DFT results

## LiCu$_{2}$Si (lithium copper silicide) (space group Fm$\bar{3}$m), ion: Li, by: vacancy, directions: 1
a learned potential (on structures that it relaxed and DFT didn't) results
activation energy for lithium migration by the vacancy mechanism along the most favourable path, from a machine-learned interatomic potential: 1.71 eV

## LiAlO$_{2}$ (lithium aluminum oxide) (space group I$\bar{4}$2d), ion: Li, by: vacancy, directions: 1
a learned potential (on structures that it relaxed and DFT didn't) results
activation energy for lithium migration by the vacancy mechanism along the most favourable path, from a machine-learned interatomic potential: 0.66 eV